Relaxed structures from a DFT study of Al(CH3)2Cl adsorbed on Al-terminated RuAl(100) precovered with 1.9 dmbd per nm²

They can include metastable forms and reference structures, such as a clean host or a free molecule. Learned potentials proposed many of the starting structures, and made any amorphous part.

A slab (Al73C20ClH36Ru54), relaxed in rev-vdW-DF2 with the first 72 atoms held:
184
Lattice="12.6974 0 0 0 12.6974 0 0 0 27.5" pbc="T T F"
Al 0 0 6
Al 4.233 0 6
Al 8.465 0 6
Al 2.116 2.116 6
Al 6.349 2.116 6
Al 10.581 2.116 6
Al 0 4.233 6
Al 4.233 4.233 6
Al 8.465 4.233 6
Al 2.116 6.349 6
Al 6.349 6.349 6
Al 10.581 6.349 6
Al 0 8.465 6
Al 4.233 8.465 6
Al 8.465 8.465 6
Al 2.116 10.581 6
Al 6.349 10.581 6
Al 10.581 10.581 6
Ru 2.116 0 7.496
Ru 6.349 0 7.496
Ru 10.581 0 7.496
Ru 0 2.116 7.496
Ru 4.233 2.116 7.496
Ru 8.465 2.116 7.496
Ru 2.116 4.233 7.496
Ru 6.349 4.233 7.496
Ru 10.581 4.233 7.496
Ru 0 6.349 7.496
Ru 4.233 6.349 7.496
Ru 8.465 6.349 7.496
Ru 2.116 8.465 7.496
Ru 6.349 8.465 7.496
Ru 10.581 8.465 7.496
Ru 0 10.581 7.496
Ru 4.233 10.581 7.496
Ru 8.465 10.581 7.496
Al 0 0 8.993
Al 4.233 0 8.993
Al 8.465 0 8.993
Al 2.116 2.116 8.993
Al 6.349 2.116 8.993
Al 10.581 2.116 8.993
Al 0 4.233 8.993
Al 4.233 4.233 8.993
Al 8.465 4.233 8.993
Al 2.116 6.349 8.993
Al 6.349 6.349 8.993
Al 10.581 6.349 8.993
Al 0 8.465 8.993
Al 4.233 8.465 8.993
Al 8.465 8.465 8.993
Al 2.116 10.581 8.993
Al 6.349 10.581 8.993
Al 10.581 10.581 8.993
Ru 2.116 0 10.489
Ru 6.349 0 10.489
Ru 10.581 0 10.489
Ru 0 2.116 10.489
Ru 4.233 2.116 10.489
Ru 8.465 2.116 10.489
Ru 2.116 4.233 10.489
Ru 6.349 4.233 10.489
Ru 10.581 4.233 10.489
Ru 0 6.349 10.489
Ru 4.233 6.349 10.489
Ru 8.465 6.349 10.489
Ru 2.116 8.465 10.489
Ru 6.349 8.465 10.489
Ru 10.581 8.465 10.489
Ru 0 10.581 10.489
Ru 4.233 10.581 10.489
Ru 8.465 10.581 10.489
Al 10.576 6.353 11.941
Al 12.681 0 11.961
Al 2.119 2.124 11.968
Al 6.342 2.081 12.019
Al 10.577 2.112 11.953
Al 0.012 4.23 11.961
Al 4.226 4.225 11.951
Al 8.473 4.218 11.95
Al 2.124 6.35 11.975
Al 6.34 6.349 11.951
Al 0.001 8.468 11.972
Al 4.219 8.474 11.951
Al 8.483 8.482 11.967
Al 2.129 10.573 11.977
Al 6.349 10.624 12.025
Al 10.576 10.578 11.96
Al 4.271 12.694 11.982
Al 8.43 12.692 12.011
Ru 2.078 0.002 13.433
Ru 10.599 0.002 13.498
Ru 0.024 2.148 13.527
Ru 4.215 2.112 13.52
Ru 8.448 2.097 13.536
Ru 2.089 4.203 13.519
Ru 10.631 4.23 13.489
Ru 6.351 4.271 13.499
Ru 0.014 6.348 13.463
Ru 4.239 6.352 13.493
Ru 8.437 6.361 13.478
Ru 6.362 8.45 13.46
Ru 2.085 8.496 13.525
Ru 10.603 8.461 13.52
Ru 0.024 10.551 13.522
Ru 4.245 10.577 13.536
Ru 8.449 10.575 13.542
Ru 6.366 12.676 13.998
Al 10.598 2.129 14.739
Al 4.2 4.244 14.721
Al 8.505 4.245 14.705
Al 10.577 6.342 14.696
Al 4.218 8.46 14.714
Al 10.599 10.569 14.736
Al 0.013 0.001 14.844
Al 2.115 6.352 14.834
Al 4.079 12.683 14.752
Al 6.327 2.303 14.928
Al 8.469 8.438 14.869
Al 8.625 12.675 14.937
Al 2.079 2.057 15.007
Al 0.048 4.309 15.016
Al 6.336 6.377 14.959
Al 0.027 8.392 15.014
Al 2.081 10.644 15.005
Al 6.397 10.374 15.093
Al 6.301 0.322 16.569
H 6.667 3.404 16.948
C 1.828 1.529 17.009
C 0.319 4.831 17.014
C 6.457 6.682 17.013
C 0.263 7.865 17.021
C 6.736 9.711 17.05
C 1.803 11.186 17.001
C 6.18 2.431 17.13
H 11.959 2.403 17.078
H 2.854 3.983 17.097
H 2.91 8.698 17.081
H 11.948 10.342 17.067
C 0.605 0.715 17.226
C 1.524 5.678 17.23
C 7.888 8.749 17.2
C 0.594 12.021 17.215
Cl 8.548 0.17 17.328
H 2.738 0.973 17.283
H 12.089 5.351 17.312
C 1.489 7.067 17.262
H 5.573 7.287 17.258
H 12.049 7.292 17.264
C 7.718 7.366 17.281
H 9.324 10.359 17.287
H 2.72 11.714 17.301
H 5.13 2.634 17.395
H 8.694 5.436 17.399
H 9.841 6.8 17.413
H 5.786 9.255 17.383
H 6.396 5.706 17.52
H 1.779 2.423 17.643
H 0.407 3.931 17.635
H 3.695 5.468 17.575
H 10.056 8.77 17.616
H 1.725 10.283 17.619
H 11.139 11.815 17.643
H 11.158 0.942 17.693
C 12.1 1.499 17.693
C 2.753 4.915 17.674
C 8.842 6.473 17.743
H 0.28 8.757 17.66
H 6.93 10.557 17.724
C 12.077 11.252 17.673
C 2.668 7.865 17.763
C 9.152 9.378 17.751
H 3.578 7.278 17.922
H 6.687 2.068 18.041
H 4.747 11.41 17.99
C 5.216 12.395 18.111
H 4.431 0.425 18.372
H 12.276 1.854 18.725
H 2.647 4.616 18.734
H 2.402 8.329 18.73
H 12.229 10.912 18.715
H 8.864 6.449 18.848
H 9.033 9.567 18.836
H 5.892 12.33 18.983

A slab (Al73C20ClH36Ru54), relaxed in rev-vdW-DF2 with the first 72 atoms held:
184
Lattice="12.6974 0 0 0 12.6974 0 0 0 27.5" pbc="T T F"
Al 0 0 6
Al 4.233 0 6
Al 8.465 0 6
Al 2.116 2.116 6
Al 6.349 2.116 6
Al 10.581 2.116 6
Al 0 4.233 6
Al 4.233 4.233 6
Al 8.465 4.233 6
Al 2.116 6.349 6
Al 6.349 6.349 6
Al 10.581 6.349 6
Al 0 8.465 6
Al 4.233 8.465 6
Al 8.465 8.465 6
Al 2.116 10.581 6
Al 6.349 10.581 6
Al 10.581 10.581 6
Ru 2.116 0 7.496
Ru 6.349 0 7.496
Ru 10.581 0 7.496
Ru 0 2.116 7.496
Ru 4.233 2.116 7.496
Ru 8.465 2.116 7.496
Ru 2.116 4.233 7.496
Ru 6.349 4.233 7.496
Ru 10.581 4.233 7.496
Ru 0 6.349 7.496
Ru 4.233 6.349 7.496
Ru 8.465 6.349 7.496
Ru 2.116 8.465 7.496
Ru 6.349 8.465 7.496
Ru 10.581 8.465 7.496
Ru 0 10.581 7.496
Ru 4.233 10.581 7.496
Ru 8.465 10.581 7.496
Al 0 0 8.993
Al 4.233 0 8.993
Al 8.465 0 8.993
Al 2.116 2.116 8.993
Al 6.349 2.116 8.993
Al 10.581 2.116 8.993
Al 0 4.233 8.993
Al 4.233 4.233 8.993
Al 8.465 4.233 8.993
Al 2.116 6.349 8.993
Al 6.349 6.349 8.993
Al 10.581 6.349 8.993
Al 0 8.465 8.993
Al 4.233 8.465 8.993
Al 8.465 8.465 8.993
Al 2.116 10.581 8.993
Al 6.349 10.581 8.993
Al 10.581 10.581 8.993
Ru 2.116 0 10.489
Ru 6.349 0 10.489
Ru 10.581 0 10.489
Ru 0 2.116 10.489
Ru 4.233 2.116 10.489
Ru 8.465 2.116 10.489
Ru 2.116 4.233 10.489
Ru 6.349 4.233 10.489
Ru 10.581 4.233 10.489
Ru 0 6.349 10.489
Ru 4.233 6.349 10.489
Ru 8.465 6.349 10.489
Ru 2.116 8.465 10.489
Ru 6.349 8.465 10.489
Ru 10.581 8.465 10.489
Ru 0 10.581 10.489
Ru 4.233 10.581 10.489
Ru 8.465 10.581 10.489
Al 12.688 0.006 11.932
Al 6.333 6.35 11.941
Al 10.569 10.578 11.948
Al 8.437 0.008 12.021
Al 2.13 2.135 11.97
Al 6.352 2.076 12.007
Al 10.569 2.122 11.959
Al 0.006 4.236 11.959
Al 4.228 4.234 11.961
Al 8.47 4.216 11.967
Al 2.096 6.346 11.993
Al 10.593 6.348 11.958
Al 0.017 8.457 11.961
Al 4.237 8.473 11.968
Al 8.457 8.482 11.973
Al 2.124 10.558 11.965
Al 6.346 10.607 11.994
Al 4.273 12.693 11.977
Ru 2.085 0 13.428
Ru 10.619 0.002 13.492
Ru 0.034 2.1 13.5
Ru 4.227 2.126 13.525
Ru 2.12 4.214 13.544
Ru 6.378 4.235 13.481
Ru 10.558 4.257 13.495
Ru 0.002 6.349 13.527
Ru 4.187 6.39 13.482
Ru 8.463 6.356 13.456
Ru 6.351 8.439 13.516
Ru 10.564 8.444 13.486
Ru 4.194 10.538 13.519
Ru 0.025 10.6 13.469
Ru 8.467 10.563 13.543
Ru 8.45 2.146 13.575
Ru 2.159 8.472 13.559
Ru 6.383 0.019 13.917
Al 10.603 2.143 14.723
Al 12.68 4.218 14.732
Al 4.248 4.289 14.741
Al 6.309 6.327 14.724
Al 0.008 8.483 14.719
Al 10.614 10.556 14.717
Al 4.099 12.663 14.712
Al 6.323 10.463 14.786
Al 0.033 0 14.868
Al 6.318 2.282 14.947
Al 10.56 6.353 14.869
Al 8.655 12.694 14.901
Al 2.126 2.063 15.001
Al 8.48 4.31 14.988
Al 2.11 6.333 15.018
Al 8.484 8.409 14.994
Al 2.075 10.624 15
Al 4.246 8.441 15.073
Al 6.395 0.224 16.524
H 6.249 3.277 16.936
C 2.029 1.478 17.005
C 8.542 4.857 16.994
C 8.728 7.932 16.979
C 1.782 11.104 16.989
C 2.123 6.291 17.055
C 4.102 8.413 17.126
H 2.934 0.879 17.197
C 6.105 2.211 17.191
H 7.619 5.433 17.173
C 9.871 7.017 17.245
H 11.287 8.635 17.22
H 11.9 10.456 17.168
C 0.651 12.046 17.218
Cl 8.653 0.024 17.265
C 0.781 0.733 17.259
C 9.769 5.63 17.277
H 1.67 7.26 17.347
H 7.773 7.47 17.264
H 3.062 8.745 17.287
H 12.511 2.634 17.423
H 10.782 3.752 17.432
H 1.421 5.493 17.358
H 2.735 11.518 17.354
H 11.348 1.285 17.467
H 11.903 5.132 17.549
H 4.757 9.199 17.531
H 1.595 10.172 17.548
H 5.077 2.141 17.581
H 2.064 2.377 17.638
H 8.515 3.946 17.614
H 8.845 8.865 17.559
H 3.34 3.941 17.749
C 3.441 6.093 17.712
H 12.023 7.101 17.739
C 12.093 11.384 17.731
H 11.19 12.003 17.689
C 12.358 1.604 17.768
C 10.894 4.777 17.808
C 4.36 7.106 17.779
C 11.107 7.703 17.777
H 6.811 2.062 18.026
H 6.08 10.858 18.032
H 4.531 11.718 17.992
C 5.62 11.86 18.001
C 3.631 4.774 18.411
H 6.283 7.824 18.465
H 6.101 6.066 18.65
H 4.661 4.592 18.743
C 5.564 7.026 18.687
H 10.939 7.998 18.829
H 12.245 11.077 18.783
H 12.374 1.624 18.874
H 10.839 4.727 18.911
H 5.886 12.361 18.947
H 2.973 4.701 19.298
H 5.252 7.174 19.738

A slab (Al73C20ClH36Ru54), relaxed in rev-vdW-DF2 with the first 72 atoms held:
184
Lattice="12.6974 0 0 0 12.6974 0 0 0 27.5" pbc="T T F"
Al 0 0 6
Al 4.233 0 6
Al 8.465 0 6
Al 2.116 2.116 6
Al 6.349 2.116 6
Al 10.581 2.116 6
Al 0 4.233 6
Al 4.233 4.233 6
Al 8.465 4.233 6
Al 2.116 6.349 6
Al 6.349 6.349 6
Al 10.581 6.349 6
Al 0 8.465 6
Al 4.233 8.465 6
Al 8.465 8.465 6
Al 2.116 10.581 6
Al 6.349 10.581 6
Al 10.581 10.581 6
Ru 2.116 0 7.496
Ru 6.349 0 7.496
Ru 10.581 0 7.496
Ru 0 2.116 7.496
Ru 4.233 2.116 7.496
Ru 8.465 2.116 7.496
Ru 2.116 4.233 7.496
Ru 6.349 4.233 7.496
Ru 10.581 4.233 7.496
Ru 0 6.349 7.496
Ru 4.233 6.349 7.496
Ru 8.465 6.349 7.496
Ru 2.116 8.465 7.496
Ru 6.349 8.465 7.496
Ru 10.581 8.465 7.496
Ru 0 10.581 7.496
Ru 4.233 10.581 7.496
Ru 8.465 10.581 7.496
Al 0 0 8.993
Al 4.233 0 8.993
Al 8.465 0 8.993
Al 2.116 2.116 8.993
Al 6.349 2.116 8.993
Al 10.581 2.116 8.993
Al 0 4.233 8.993
Al 4.233 4.233 8.993
Al 8.465 4.233 8.993
Al 2.116 6.349 8.993
Al 6.349 6.349 8.993
Al 10.581 6.349 8.993
Al 0 8.465 8.993
Al 4.233 8.465 8.993
Al 8.465 8.465 8.993
Al 2.116 10.581 8.993
Al 6.349 10.581 8.993
Al 10.581 10.581 8.993
Ru 2.116 0 10.489
Ru 6.349 0 10.489
Ru 10.581 0 10.489
Ru 0 2.116 10.489
Ru 4.233 2.116 10.489
Ru 8.465 2.116 10.489
Ru 2.116 4.233 10.489
Ru 6.349 4.233 10.489
Ru 10.581 4.233 10.489
Ru 0 6.349 10.489
Ru 4.233 6.349 10.489
Ru 8.465 6.349 10.489
Ru 2.116 8.465 10.489
Ru 6.349 8.465 10.489
Ru 10.581 8.465 10.489
Ru 0 10.581 10.489
Ru 4.233 10.581 10.489
Ru 8.465 10.581 10.489
Al 12.682 4.252 11.937
Al 6.342 10.584 11.937
Al 4.226 0.003 11.958
Al 8.469 0.019 11.965
Al 2.123 2.1 11.964
Al 6.357 2.113 11.961
Al 10.569 2.116 11.957
Al 4.239 4.23 11.952
Al 8.439 4.229 11.991
Al 6.365 6.346 11.96
Al 2.108 6.37 11.979
Al 10.59 6.353 11.97
Al 8.478 8.444 11.967
Al 4.216 8.461 11.958
Al 12.694 8.499 12.01
Al 2.095 10.578 12.021
Al 10.623 10.566 11.976
Al 0.004 12.663 11.981
Ru 8.444 10.572 13.432
Ru 10.553 0.016 13.503
Ru 0.017 2.144 13.46
Ru 4.209 2.14 13.499
Ru 2.117 4.234 13.454
Ru 6.334 4.231 13.508
Ru 10.528 4.251 13.47
Ru 4.211 6.32 13.489
Ru 0.002 6.355 13.522
Ru 10.555 8.396 13.544
Ru 6.382 8.482 13.483
Ru 4.277 10.58 13.502
Ru 6.389 12.673 13.505
Ru 2.116 0.025 13.562
Ru 8.471 2.1 13.561
Ru 8.515 6.361 13.552
Ru 2.099 8.441 13.578
Ru 0.042 10.589 13.856
Al 4.268 0.028 14.723
Al 6.333 2.101 14.733
Al 12.666 4.237 14.696
Al 6.356 6.363 14.711
Al 4.26 8.428 14.715
Al 10.481 10.549 14.699
Al 12.646 0.155 14.773
Al 10.594 2.177 14.792
Al 4.203 4.232 14.877
Al 12.644 8.358 14.92
Al 2.31 10.572 14.903
Al 6.397 10.573 14.877
Al 2.115 2.18 14.983
Al 8.418 4.235 14.993
Al 2.122 6.286 15
Al 8.456 8.495 15.011
Al 8.479 12.637 15.006
Al 10.609 6.236 15.086
Al 0.302 10.767 16.468
H 3.261 10.281 16.925
C 2.167 2.695 16.985
C 8.274 4.35 17.022
C 2.292 5.78 16.99
C 8.256 8.931 17.019
C 8.452 11.983 16.977
C 10.705 5.923 17.134
H 9.353 11.36 17.104
H 1.233 3.248 17.161
H 1.326 5.31 17.226
H 8.096 5.421 17.24
H 5.639 8.292 17.2
C 2.304 10.778 17.156
C 3.375 3.491 17.292
H 7.375 3.787 17.317
C 3.442 4.881 17.277
H 4.792 6.549 17.275
H 9.228 9.347 17.339
C 7.122 9.848 17.297
C 7.214 11.235 17.282
H 6.206 0.426 17.395
H 12.628 0.585 17.353
H 4.479 1.655 17.374
Cl 12.412 8.766 17.358
H 2.533 11.819 17.433
H 11.63 6.412 17.467
H 9.866 6.549 17.504
H 8.546 0.152 17.647
H 2.147 1.779 17.599
H 2.372 6.705 17.587
H 8.11 7.979 17.558
H 5.09 11.758 17.615
C 12.309 12.256 17.614
H 5.509 3.074 17.678
C 9.478 3.824 17.692
C 10.636 4.556 17.723
H 11.213 12.271 17.692
C 4.507 2.654 17.834
H 5.589 5.044 17.784
C 4.648 5.605 17.824
C 5.897 9.156 17.836
C 6.11 12.114 17.821
H 5.012 9.794 17.93
H 1.964 10.243 18.061
H 8.414 2.022 18.2
H 10.177 1.87 18.415
H 12.687 4.679 18.435
C 9.324 2.561 18.498
H 12.011 3.033 18.503
C 11.77 4.103 18.61
H 0.024 12.07 18.623
H 6.123 8.743 18.836
H 4.375 2.51 18.922
H 4.463 5.882 18.878
H 6.211 12.214 18.917
H 9.214 2.799 19.575
H 11.506 4.258 19.674

A slab (Al73C20ClH36Ru54), relaxed in rev-vdW-DF2 with the first 72 atoms held:
184
Lattice="12.6974 0 0 0 12.6974 0 0 0 27.5" pbc="T T F"
Al 0 0 6
Al 4.233 0 6
Al 8.465 0 6
Al 2.116 2.116 6
Al 6.349 2.116 6
Al 10.581 2.116 6
Al 0 4.233 6
Al 4.233 4.233 6
Al 8.465 4.233 6
Al 2.116 6.349 6
Al 6.349 6.349 6
Al 10.581 6.349 6
Al 0 8.465 6
Al 4.233 8.465 6
Al 8.465 8.465 6
Al 2.116 10.581 6
Al 6.349 10.581 6
Al 10.581 10.581 6
Ru 2.116 0 7.496
Ru 6.349 0 7.496
Ru 10.581 0 7.496
Ru 0 2.116 7.496
Ru 4.233 2.116 7.496
Ru 8.465 2.116 7.496
Ru 2.116 4.233 7.496
Ru 6.349 4.233 7.496
Ru 10.581 4.233 7.496
Ru 0 6.349 7.496
Ru 4.233 6.349 7.496
Ru 8.465 6.349 7.496
Ru 2.116 8.465 7.496
Ru 6.349 8.465 7.496
Ru 10.581 8.465 7.496
Ru 0 10.581 7.496
Ru 4.233 10.581 7.496
Ru 8.465 10.581 7.496
Al 0 0 8.993
Al 4.233 0 8.993
Al 8.465 0 8.993
Al 2.116 2.116 8.993
Al 6.349 2.116 8.993
Al 10.581 2.116 8.993
Al 0 4.233 8.993
Al 4.233 4.233 8.993
Al 8.465 4.233 8.993
Al 2.116 6.349 8.993
Al 6.349 6.349 8.993
Al 10.581 6.349 8.993
Al 0 8.465 8.993
Al 4.233 8.465 8.993
Al 8.465 8.465 8.993
Al 2.116 10.581 8.993
Al 6.349 10.581 8.993
Al 10.581 10.581 8.993
Ru 2.116 0 10.489
Ru 6.349 0 10.489
Ru 10.581 0 10.489
Ru 0 2.116 10.489
Ru 4.233 2.116 10.489
Ru 8.465 2.116 10.489
Ru 2.116 4.233 10.489
Ru 6.349 4.233 10.489
Ru 10.581 4.233 10.489
Ru 0 6.349 10.489
Ru 4.233 6.349 10.489
Ru 8.465 6.349 10.489
Ru 2.116 8.465 10.489
Ru 6.349 8.465 10.489
Ru 10.581 8.465 10.489
Ru 0 10.581 10.489
Ru 4.233 10.581 10.489
Ru 8.465 10.581 10.489
Al 6.354 6.343 11.937
Al 12.678 12.683 11.942
Al 4.267 0.002 11.983
Al 8.437 0.005 12.01
Al 2.131 2.123 11.961
Al 6.351 2.093 12.023
Al 10.562 2.101 11.984
Al 0 4.242 11.955
Al 4.231 4.221 11.953
Al 8.47 4.222 11.959
Al 2.112 6.352 11.953
Al 10.583 6.363 11.965
Al 0 8.443 11.991
Al 4.22 8.471 11.955
Al 8.488 8.477 11.975
Al 2.113 10.58 11.952
Al 6.358 10.623 11.975
Al 10.574 10.582 11.975
Ru 6.344 8.444 13.434
Ru 2.086 0.031 13.468
Ru 0.001 2.113 13.46
Ru 2.092 4.206 13.489
Ru 10.609 4.213 13.488
Ru 6.351 4.277 13.5
Ru 0 6.346 13.523
Ru 4.254 6.38 13.483
Ru 8.449 6.39 13.501
Ru 2.144 8.473 13.52
Ru 4.22 10.549 13.509
Ru 12.67 10.533 13.477
Ru 8.511 10.566 13.525
Ru 10.584 12.684 13.539
Ru 4.206 2.118 13.56
Ru 8.488 2.106 13.573
Ru 10.581 8.499 13.564
Ru 6.349 0.042 13.878
Al 4.204 4.27 14.717
Al 8.502 4.262 14.718
Al 2.135 6.333 14.714
Al 10.569 6.353 14.735
Al 6.371 10.478 14.712
Al 12.694 12.655 14.726
Al 2.067 10.601 14.752
Al 4.082 12.653 14.769
Al 6.353 2.315 14.908
Al 0 4.21 14.871
Al 6.348 6.394 14.876
Al 8.588 12.658 14.922
Al 2.05 2.133 15.001
Al 10.645 2.119 14.99
Al 0.052 8.446 15.004
Al 4.277 8.445 15.004
Al 8.408 8.48 14.997
Al 10.629 10.565 15.072
Al 6.218 0.31 16.486
H 6.62 3.293 16.92
C 1.555 2.289 17.003
C 11.174 2.267 16.979
C 4.745 8.214 16.998
C 0.332 8.451 17.023
C 7.808 8.459 17.001
C 6.146 2.324 17.149
H 10.62 9.124 17.149
H 7.209 9.374 17.147
C 10.77 10.215 17.113
H 11.714 1.332 17.175
H 4.155 5.577 17.183
H 1.239 7.852 17.222
H 1.053 1.34 17.254
C 0.695 3.473 17.271
C 12.001 3.459 17.264
H 10.202 4.614 17.33
H 2.403 4.772 17.261
C 5.686 7.087 17.259
C 7.071 7.222 17.298
H 5.168 9.174 17.34
Cl 8.297 12.577 17.341
H 5.099 2.531 17.421
H 12.165 7.894 17.442
H 7.658 5.104 17.537
H 8.986 6.284 17.513
H 3.798 12.562 17.487
H 10.256 2.273 17.591
H 2.48 2.353 17.603
H 11.649 5.618 17.591
H 3.813 8.044 17.563
H 8.706 8.536 17.632
C 0.452 9.797 17.645
H 2.612 9.904 17.61
H 9.912 10.689 17.606
H 0.913 5.618 17.742
C 12.05 10.614 17.73
C 4.841 12.273 17.718
C 11.203 4.631 17.781
C 1.451 4.664 17.802
C 5.018 5.854 17.811
C 7.952 6.121 17.839
H 4.854 11.176 17.792
H 5.668 4.978 17.905
H 6.683 1.998 18.058
C 1.771 10.13 18.288
H 11.175 12.491 18.353
H 1.861 11.182 18.589
C 12.023 11.842 18.606
H 0.243 12.446 18.57
H 5.051 12.682 18.723
H 4.607 6.079 18.812
H 1.712 4.492 18.863
H 11.065 4.535 18.874
H 7.949 6.147 18.944
H 1.941 9.507 19.187
H 11.882 11.542 19.661

A slab (Al73C20ClH36Ru54), relaxed in rev-vdW-DF2 with the first 72 atoms held:
184
Lattice="12.6974 0 0 0 12.6974 0 0 0 27.5" pbc="T T F"
Al 0 0 6
Al 4.233 0 6
Al 8.465 0 6
Al 2.116 2.116 6
Al 6.349 2.116 6
Al 10.581 2.116 6
Al 0 4.233 6
Al 4.233 4.233 6
Al 8.465 4.233 6
Al 2.116 6.349 6
Al 6.349 6.349 6
Al 10.581 6.349 6
Al 0 8.465 6
Al 4.233 8.465 6
Al 8.465 8.465 6
Al 2.116 10.581 6
Al 6.349 10.581 6
Al 10.581 10.581 6
Ru 2.116 0 7.496
Ru 6.349 0 7.496
Ru 10.581 0 7.496
Ru 0 2.116 7.496
Ru 4.233 2.116 7.496
Ru 8.465 2.116 7.496
Ru 2.116 4.233 7.496
Ru 6.349 4.233 7.496
Ru 10.581 4.233 7.496
Ru 0 6.349 7.496
Ru 4.233 6.349 7.496
Ru 8.465 6.349 7.496
Ru 2.116 8.465 7.496
Ru 6.349 8.465 7.496
Ru 10.581 8.465 7.496
Ru 0 10.581 7.496
Ru 4.233 10.581 7.496
Ru 8.465 10.581 7.496
Al 0 0 8.993
Al 4.233 0 8.993
Al 8.465 0 8.993
Al 2.116 2.116 8.993
Al 6.349 2.116 8.993
Al 10.581 2.116 8.993
Al 0 4.233 8.993
Al 4.233 4.233 8.993
Al 8.465 4.233 8.993
Al 2.116 6.349 8.993
Al 6.349 6.349 8.993
Al 10.581 6.349 8.993
Al 0 8.465 8.993
Al 4.233 8.465 8.993
Al 8.465 8.465 8.993
Al 2.116 10.581 8.993
Al 6.349 10.581 8.993
Al 10.581 10.581 8.993
Ru 2.116 0 10.489
Ru 6.349 0 10.489
Ru 10.581 0 10.489
Ru 0 2.116 10.489
Ru 4.233 2.116 10.489
Ru 8.465 2.116 10.489
Ru 2.116 4.233 10.489
Ru 6.349 4.233 10.489
Ru 10.581 4.233 10.489
Ru 0 6.349 10.489
Ru 4.233 6.349 10.489
Ru 8.465 6.349 10.489
Ru 2.116 8.465 10.489
Ru 6.349 8.465 10.489
Ru 10.581 8.465 10.489
Ru 0 10.581 10.489
Ru 4.233 10.581 10.489
Ru 8.465 10.581 10.489
Al 6.347 2.111 11.95
Al 4.226 4.222 11.942
Al 0.014 0.003 11.97
Al 2.097 2.128 11.972
Al 10.588 2.118 11.973
Al 8.476 4.244 11.952
Al 12.693 4.23 11.969
Al 2.102 6.34 11.971
Al 6.356 6.354 11.963
Al 10.581 6.357 11.988
Al 4.234 8.48 11.964
Al 8.469 8.46 11.966
Al 12.69 8.473 11.973
Al 2.104 10.569 11.96
Al 6.347 10.579 11.963
Al 10.581 10.584 11.974
Al 4.25 12.681 11.974
Al 8.471 12.696 11.976
Ru 2.138 0.005 13.468
Ru 10.633 0.012 13.516
Ru 4.219 2.084 13.493
Ru 8.482 2.108 13.48
Ru 12.671 2.083 13.549
Ru 2.11 4.241 13.524
Ru 10.58 4.205 13.536
Ru 6.353 4.262 13.488
Ru 4.227 6.354 13.462
Ru 2.13 8.429 13.504
Ru 6.329 8.43 13.522
Ru 4.233 10.577 13.539
Ru 8.486 10.6 13.498
Ru 6.34 12.695 13.546
Ru 0.027 6.353 13.559
Ru 8.429 6.352 13.558
Ru 10.58 8.512 13.562
Ru 12.645 10.632 13.56
Al 6.352 2.139 14.712
Al 4.234 4.219 14.693
Al 2.096 10.567 14.707
Al 6.366 10.559 14.741
Al 8.49 0.016 14.849
Al 0.002 4.207 14.767
Al 8.456 4.211 14.754
Al 10.578 6.353 14.755
Al 0.02 8.499 14.771
Al 8.444 8.491 14.764
Al 2.117 2.102 14.854
Al 4.224 8.434 14.884
Al 0.127 0.031 15.03
Al 10.545 2.061 15.015
Al 2.18 6.342 15.011
Al 6.265 6.337 15.013
Al 4.205 12.693 14.99
Al 10.534 10.683 15.055
C 3.821 0.139 17.026
C 10.174 1.692 17.018
C 5.719 6.369 17.014
C 2.637 6.501 17.012
C 10.245 11.277 17.025
C 0.793 0.256 17.053
C 8.996 0.815 17.226
C 1.673 1.453 17.249
H 5.162 5.433 17.187
C 9.034 12.118 17.226
C 3.061 1.363 17.305
H 4.879 2.532 17.284
H 7.723 2.562 17.288
H 12.642 2.759 17.32
H 3.109 5.548 17.301
C 4.922 7.583 17.303
C 3.533 7.659 17.276
H 1.837 9.001 17.317
H 7.899 10.308 17.328
H 11.168 11.808 17.287
H 3.267 11.916 17.266
H 1.285 11.987 17.256
H 6.813 1.034 17.44
H 11.078 1.231 17.426
H 6.865 11.754 17.435
H 10.025 2.655 17.535
H 1.477 3.63 17.547
H 6.777 8.64 17.492
H 4.772 0.131 17.582
H 12.557 0.351 17.64
H 3.431 3.505 17.643
H 6.629 6.346 17.637
H 1.703 6.609 17.589
H 5.367 9.723 17.594
C 7.756 1.538 17.697
H 3.378 9.819 17.685
H 10.191 10.382 17.666
C 7.843 11.333 17.715
C 3.897 2.522 17.783
C 0.952 2.688 17.759
C 2.819 8.879 17.802
C 5.742 8.722 17.853
H 7.784 1.638 18.799
H 7.868 11.263 18.819
H 4.088 2.401 18.865
H 0.819 2.63 18.856
H 2.608 8.754 18.878
H 5.777 8.659 18.956
Cl 0.04 10.175 19.392
H 10.612 0.234 19.69
Al 0.42 12.277 19.708
H 3.012 12.227 19.75
H 11.592 1.665 20.097
C 11.509 0.575 20.227
C 2.221 0.021 20.335
H 2.416 1.104 20.333
H 11.335 0.389 21.302
H 2.321 12.371 21.378
